{"formula": "La4ZrN4", "sg": "P-3m1", "xc": "r²SCAN", "ρ [g/cc]": 6.88, "energy above the lowest-energy combination of other phases [meV per atom]": 54, "E_coh [eV atom⁻¹]": 5.93, "electronic density of states at the Fermi level N(EF) [per eV per atom]": 0.40}
{"formula": "CdAu2SnTe2Se2", "sg": "C2", "xc": "r2SCAN+rVV10", "formation energy from the elements [eV atom⁻¹]": -0.21}
{"formula": "Cs2SiAs2", "sg": "#72", "case": "(010) facet, atoms: as cut", "xc": "r2SCAN+rVV10", "semilocal ionization energy [eV]": 2.24, "electron affinity (semilocal DFT) [eV]": 0.87}
{"formula": "VErO4", "sg": "#88", "case": "Ni_i center", "xc": "the study of a defect (r2SCAN, against HSE06's band edges)", "defect formation energy at mid-gap under the most favorable growth conditions [eV]": 0.60, "energy to form the interstitial from its elemental reservoir at a mid-gap Fermi level [eV]": 0.60}
{"formula": "InAu", "sg": "#62", "case": "(211) facet", "xc": "RPBE", "surface energy [J/m^2]": 0.37}
{"formula": "BaCo", "sg": "R-3m", "case": "(0001) surface", "xc": "r2SCAN+rVV10", "surface energy [J/m^2]": 0.33}
{"formula": "Zr2TiN", "sg": "Immm", "xc": "r²SCAN", "elongation of the equilibrium morphology": 1.05, "flatness of the crystal's equilibrium form": 1.12, "largest {hkl} Wulff area fraction [%]": 40.6, "average surface energy γ_avg of the Wulff particle [J/m^2]": 1.96, "energy of formation for a particle 5 nanometres in size [eV atom⁻¹]": -0.767, "sphericity (Wulff construction)": 0.91}
{"formula": "Rh2CdSi", "sg": "P4/mmm", "case": "(001) surface", "xc": "r²SCAN", "work function [eV]": 3.78}
{"formula": "K3Ca2SbO6", "sg": "C2/m", "xc": "r2SCAN+rVV10", "net spin moment [Bohr magnetons per atom]": 0.00}
{"formula": "In3AgAs2S2", "sg": "#115", "case": "neutral V_Ag center, silver-rich environment", "xc": "r2SCAN+rVV10", "ΔEf [eV]": 0.94}
{"formula": "Hf5CN4", "sg": "#166", "case": "(10-17) facet", "xc": "r²SCAN", "work function [eV]": 2.85}
{"formula": "RhV", "sg": "#65", "xc": "r²SCAN", "formation energy from the elements [eV atom⁻¹]": -0.45}
{"formula": "Sn5SbTe4", "sg": "#166", "xc": "r2SCAN+rVV10", "formation energy from the elements [eV atom⁻¹]": -0.21}
{"formula": "TlCuHfSe3", "sg": "Cmcm", "xc": "HSE06 with spin-orbit coupling where it matters, averaged at 300 K, over all directions", "⟨mh*⟩ (HSE06) [m_0]": 0.49}
{"formula": "monoclinic TaInO4", "case": "C_i center", "xc": "r2SCAN, against HSE06's band edges", "donor transition level below the conduction band minimum [eV]": 1.78, "acceptor CTL w.r.t. VBM [eV]": 3.86, "depth of the defect's deepest level from the nearer band edge [eV]": 2.36}
{"formula": "SnGa4O7", "sg": "#31", "case": "(111) facet", "xc": "r²SCAN", "surface energy [J/m^2]": 0.96}
{"formula": "V2MgO6", "sg": "#12", "case": "Cu_Mg center", "xc": "r2SCAN, against HSE06's band edges", "donor transition level below the conduction band minimum [eV]": 3.08, "acceptor CTL w.r.t. VBM [eV]": 2.86, "depth of the defect's deepest level from the nearer band edge [eV]": 1.36, "defect-related photoluminescence (PL) peak energy [eV]": 2.34, "defect capture barrier Eb (classical) [eV]": 2.63}
{"formula": "Zr3O3N2", "sg": "#63", "case": "V_N center", "xc": "r2SCAN, against HSE06's band edges", "depth of the defect's deepest level from the nearer band edge [eV]": 1.90}
{"formula": "Sn2CaF6", "sg": "#2", "xc": "r2SCAN+rVV10", "net spin moment [Bohr magnetons per atom]": 0.00}
{"formula": "Ag8Hf4TaO4(PO4)7", "sg": "P1", "xc": "r2SCANh", "formation energy from the elements [eV atom⁻¹]": -2.31}
{"formula": "GaAgTeS", "sg": "#9", "case": "Sb_Te center", "xc": "the study of a defect (r2SCAN+rVV10, along one configuration coordinate)", "full width at half maximum of the defect emission at 300 K [eV]": 0.22, "HR factor of the defect": 7.1}
{"formula": "D022-Ga3Ti", "sg": "#139", "case": "(112) facet", "xc": "r²SCAN", "remark": "on (112), C next to Ga and Ti, H to Ti", "r2SCAN final-state (FS) energy of CH4 split into neighbouring adsorbates [eV]": 0.51}
{"formula": "cubic RhSi", "sg": "#198", "xc": "HSE", "theoretical bandgap energy [eV]": 0.00}
{"formula": "ordered Mg0.25Cd0.75Te", "sg": "#38", "case": "Al_i center", "xc": "r2SCAN+rVV10", "remark": "may include the filling of a band, with the framework broken", "binding energy of a single interstitial Al atom [eV]": -3.02}